DFT results

- elementary step Ti(N(CH3)2)2Cl2* + Al(CH3)2* → Ti(N(CH3)2)2Cl* + Al(CH3)2Cl* over the Al-terminated (110) surface of γ-TiAl: harmonic transition-state theory on RPBE//rev-vdW-DF2 log10 of the site-normalized forward rate constant in s⁻¹ at unit coverages, 200 °C 4.0, log10 of the site-normalized forward rate constant in s⁻¹ at unit coverages, 300 °C 5.4, log10 of the site-normalized forward rate constant in s⁻¹ at unit coverages, 400 °C 6.3, 300 °C reverse rate constant per site at unit coverages, log10(k/s⁻¹) 1.6
- Mo(CH2CHCH2)(CO)2* → Mo(CH2CHCH2)(CO)* + CO* on Mo(110): harmonic transition-state theory on rev-vdW-DF2 (remark: this method missed its lab check on barriers) log10 kf(200 °C) in s⁻¹ 10.0, log10 kf(300 °C) in s⁻¹ 10.7, log10 kf(400 °C) in s⁻¹ 11.1, 300 °C reverse rate constant per site at unit coverages, log10(k/s⁻¹) 10.4
- the reaction Ta((CH3)3CN)* → Ta(CH3C(CH2)(CH3)N)* + H* on Al-terminated Al3Ta(110): harmonic transition-state theory on optB88-vdW//rev-vdW-DF2 (remark: the same calculation in rev-vdW-DF2 missed its lab check on barriers; the barrier may be too low, as DFT didn't follow the whole path) log10 kf(200 °C) in s⁻¹ 3.5, log10 kf(300 °C) in s⁻¹ 5.1, log10 kf(400 °C) in s⁻¹ 6.1, 300 °C reverse rate constant per site at unit coverages, log10(k/s⁻¹) 9.6
- loss of one H atom from adsorbed WO(OH)Cl2 to the surface, forming WO2Cl2* and H*, on Si-terminated WSi2(112) in the tetragonal phase: harmonic transition-state theory on r2SCAN+rVV10//rev-vdW-DF2 (remark: the same calculation in rev-vdW-DF2 missed its lab check on barriers; the surface itself rearranges) log10 kf(200 °C) in s⁻¹ 5.7, log10 kf(300 °C) in s⁻¹ 7.0, log10 kf(400 °C) in s⁻¹ 8.0
- *RhO2 → *RhO + *O over Rh(211): harmonic transition-state theory on optB88-vdW//rev-vdW-DF2 (remark: the same calculation in rev-vdW-DF2 missed its lab check on barriers) log10 kf(200 °C) in s⁻¹ 9.9, log10 kf(300 °C) in s⁻¹ 10.4, log10 kf(400 °C) in s⁻¹ 10.8, 300 °C reverse rate constant per site at unit coverages, log10(k/s⁻¹) 8.1
- Al(N(CH3)2)3Cl* → Al(N(CH3)2)2Cl* + N(CH3)2* on the Al/Co-terminated CoAl(110) surface: harmonic transition-state theory on rev-vdW-DF2 (remark: this method missed its lab check on barriers; the program warned about an electronic state) log10 kf(200 °C) in s⁻¹ 8.4, log10 kf(300 °C) in s⁻¹ 9.1, log10 kf(400 °C) in s⁻¹ 9.5, 300 °C reverse rate constant per site at unit coverages, log10(k/s⁻¹) 2.1
- splitting of chemisorbed C2H2 into adsorbed CHC and a hydrogen adatom on Si-terminated NiSi2(111): harmonic transition-state theory on rev-vdW-DF2 (remark: this method missed its lab check on barriers) log10 kf(200 °C) in s⁻¹ -1.2, log10 kf(300 °C) in s⁻¹ 1.4, log10 kf(400 °C) in s⁻¹ 3.2, 300 °C reverse rate constant per site at unit coverages, log10(k/s⁻¹) 7.4, log10 of the reaction probability per gas-surface collision at 300 °C -0.2
- reaction Ru(cod)(CO)3* + O* → Ru(cyclo[CCH2CH2CHCHCH2CH2CH])(CO)3* + OH* on Ru(0001), cod: 1,5-cyclooctadiene: harmonic transition-state theory on r2SCAN+rVV10//rev-vdW-DF2 (remark: the same calculation in rev-vdW-DF2 missed its lab check on barriers; a ligand is bound by another atom than usual; only an estimate, as no saddle converged) log10 of the site-normalized forward rate constant in s⁻¹ at unit coverages, 200 °C -6.3, log10 of the site-normalized forward rate constant in s⁻¹ at unit coverages, 300 °C -2.7, log10 of the site-normalized forward rate constant in s⁻¹ at unit coverages, 400 °C -0.1, 300 °C reverse rate constant per site at unit coverages, log10(k/s⁻¹) -2.5
- the reaction SiCl3CH2CHCH2* → SiCl2CH2CHCH2* + Cl* on Ni/Si-terminated NiSi(111): harmonic transition-state theory on RPBE//rev-vdW-DF2 log10 kf(200 °C) in s⁻¹ 0.5, log10 kf(300 °C) in s⁻¹ 2.5, log10 kf(400 °C) in s⁻¹ 4.0, 300 °C reverse rate constant per site at unit coverages, log10(k/s⁻¹) -5.3, log10 of the reaction probability per gas-surface collision at 300 °C -12.2
- dissociation of cyclo[C(CH3)(SiI3)CHCHCHCH]* into cyclo[C(CH3)(SiI2)CHCHCHCH]* and I* on the Si-terminated PtSi(011) surface (axes b < a < c): harmonic transition-state theory on r2SCAN+rVV10//rev-vdW-DF2 (remark: the same calculation in rev-vdW-DF2 missed its lab check on barriers) log10 kf(200 °C) in s⁻¹ 6.8, log10 kf(300 °C) in s⁻¹ 8.0, log10 kf(400 °C) in s⁻¹ 8.8, 300 °C reverse rate constant per site at unit coverages, log10(k/s⁻¹) -8.5, log10 of the reaction probability per gas-surface collision at 300 °C 0.0
- *CH3C(CH)OH → *CH2C(CH)OH + *H over Cu(111): harmonic transition-state theory on RPBE//rev-vdW-DF2 log10 kf(200 °C) in s⁻¹ -3.7, log10 kf(300 °C) in s⁻¹ -0.9, log10 kf(400 °C) in s⁻¹ 1.1, 300 °C reverse rate constant per site at unit coverages, log10(k/s⁻¹) 7.8
- cyclo[CH2CH2CH2CHCH]* → cyclo[CH2CH2CHCHCH]* + H* on the Si-terminated (110) surface of Mo3Si: harmonic transition-state theory on RPBE//rev-vdW-DF2 (remark: the reactant is unbound in this method, so this means little) log10 kf(200 °C) in s⁻¹ 5.3, log10 kf(300 °C) in s⁻¹ 6.7, log10 kf(400 °C) in s⁻¹ 7.7
- the reaction Cu(acac)2* → Cu(CH3C(O)CHC(CH2)O)(acac)* + H* on Al-terminated θ-CuAl2(001), acac: acetylacetonate: harmonic transition-state theory on optB88-vdW//rev-vdW-DF2 (remark: the same calculation in rev-vdW-DF2 missed its lab check on barriers; a bond is so stretched that an adsorbate may be little more than its pieces; it probably has a faster way to split) log10 kf(200 °C) in s⁻¹ 4.6, log10 kf(300 °C) in s⁻¹ 6.1, log10 kf(400 °C) in s⁻¹ 7.1
- the reaction BCl2* → BCl* + Cl* on Ni(111): harmonic transition-state theory on rev-vdW-DF2 (remark: this method missed its lab check on barriers) log10 kf(200 °C) in s⁻¹ 11.4, log10 kf(300 °C) in s⁻¹ 11.5, log10 kf(400 °C) in s⁻¹ 11.7, 300 °C reverse rate constant per site at unit coverages, log10(k/s⁻¹) 3.9
- bond-breaking step that turns adsorbed CH3NH into adsorbed CH2NH plus hydrogen adatom on Al/Ir-terminated IrAl(110): harmonic transition-state theory on rev-vdW-DF2 (remark: this method missed its lab check on barriers) log10 kf(200 °C) in s⁻¹ 7.1, log10 kf(300 °C) in s⁻¹ 8.1, log10 kf(400 °C) in s⁻¹ 8.7, 300 °C reverse rate constant per site at unit coverages, log10(k/s⁻¹) 4.7
- the reaction WOF4* + H* → WOF3* + HF* on W(110): harmonic transition-state theory on r2SCAN+rVV10//rev-vdW-DF2 (remark: the same calculation in rev-vdW-DF2 missed its lab check on barriers; the saddle is only one stage's, and another may be higher; a lower path, on which other bonds change too, may exist; DFT didn't follow the whole path) log10 of the site-normalized forward rate constant in s⁻¹ at unit coverages, 200 °C -8.9, log10 of the site-normalized forward rate constant in s⁻¹ at unit coverages, 300 °C -5.0, log10 of the site-normalized forward rate constant in s⁻¹ at unit coverages, 400 °C -2.3, 300 °C reverse rate constant per site at unit coverages, log10(k/s⁻¹) 2.7
- decomposition of adsorbed SiI2N(C(CH3)(NCH3))(CH3) to adsorbed SiIN(C(CH3)(NCH3))(CH3) and an adsorbed iodine atom on the silicon-terminated (111) surface of CoSi2: harmonic transition-state theory on RPBE//rev-vdW-DF2 log10 kf(200 °C) in s⁻¹ 10.4, log10 kf(300 °C) in s⁻¹ 10.8, log10 kf(400 °C) in s⁻¹ 11.0, 300 °C reverse rate constant per site at unit coverages, log10(k/s⁻¹) 5.6
- the reaction Rh(CH3C(O)CC(CH3)O)* → Rh* + CH3C(O)CC(CH3)O* on Al/Rh-terminated RhAl(110): harmonic transition-state theory on r2SCAN+rVV10//rev-vdW-DF2 (remark: the same calculation in rev-vdW-DF2 missed its lab check on barriers) log10 kf(200 °C) in s⁻¹ 10.3, log10 kf(300 °C) in s⁻¹ 10.8, log10 kf(400 °C) in s⁻¹ 11.1, 300 °C reverse rate constant per site at unit coverages, log10(k/s⁻¹) 11.0
- Ti(NH2)I4* dissociation into TiI4* and NH2* on the N/Ti-terminated TiN(100) surface: harmonic transition-state theory on RPBE//rev-vdW-DF2 log10 kf(200 °C) in s⁻¹ 0.7, log10 kf(300 °C) in s⁻¹ 2.8, log10 kf(400 °C) in s⁻¹ 4.3
- conversion of adsorbed AlH(CH3)2Cl and adsorbed RuCl3 into adsorbed Al(CH3)2Cl and adsorbed RuHCl3 on Al-terminated RuAl(100): harmonic transition-state theory on optB88-vdW//rev-vdW-DF2 (remark: the same calculation in rev-vdW-DF2 missed its lab check on barriers; a bond is so stretched that an adsorbate may be little more than its pieces; the barrier may be far too high, as the path may not begin at the reactant's lowest pose) log10 of the site-normalized forward rate constant in s⁻¹ at unit coverages, 200 °C 2.6, log10 of the site-normalized forward rate constant in s⁻¹ at unit coverages, 300 °C 4.2, log10 of the site-normalized forward rate constant in s⁻¹ at unit coverages, 400 °C 5.2
- the reaction CCHCHCHCHC* → CCHCHCHCC* + H* on Si-terminated TiSi(210) (axes b < c < a): harmonic transition-state theory on rev-vdW-DF2 (remark: this method missed its lab check on barriers) log10 kf(200 °C) in s⁻¹ 0.8, log10 kf(300 °C) in s⁻¹ 3.0, log10 kf(400 °C) in s⁻¹ 4.6, 300 °C reverse rate constant per site at unit coverages, log10(k/s⁻¹) 6.2
- decomposition of adsorbed SiIN(C(CH3)(NCH3))(CH3) to adsorbed Me-amd and SiI on Si-terminated IrSi(011) (lattice parameters b < a < c), Me-amd: N,N'-dimethylacetamidinate: harmonic transition-state theory on optB88-vdW//rev-vdW-DF2 (remark: the same calculation in rev-vdW-DF2 missed its lab check on barriers) log10 kf(200 °C) in s⁻¹ 6.1, log10 kf(300 °C) in s⁻¹ 7.3, log10 kf(400 °C) in s⁻¹ 8.2
- splitting of surface-bound MoCl into adsorbed molybdenum and chlorine atoms on Si-terminated tetragonal MoSi2(112): harmonic transition-state theory on optB88-vdW//rev-vdW-DF2 (remark: the same calculation in rev-vdW-DF2 missed its lab check on barriers) log10 kf(200 °C) in s⁻¹ 1.0, log10 kf(300 °C) in s⁻¹ 2.9, log10 kf(400 °C) in s⁻¹ 4.3, 300 °C reverse rate constant per site at unit coverages, log10(k/s⁻¹) 8.7
- the reaction AlI* + H* → Al* + HI* on Al-terminated Al3Ti(110): harmonic transition-state theory on r2SCAN+rVV10//rev-vdW-DF2 (remark: the same calculation in rev-vdW-DF2 missed its lab check on barriers; only an estimate, as no saddle converged) log10 of the site-normalized forward rate constant in s⁻¹ at unit coverages, 200 °C -9.7, log10 of the site-normalized forward rate constant in s⁻¹ at unit coverages, 300 °C -5.7, log10 of the site-normalized forward rate constant in s⁻¹ at unit coverages, 400 °C -2.8, 300 °C reverse rate constant per site at unit coverages, log10(k/s⁻¹) 8.5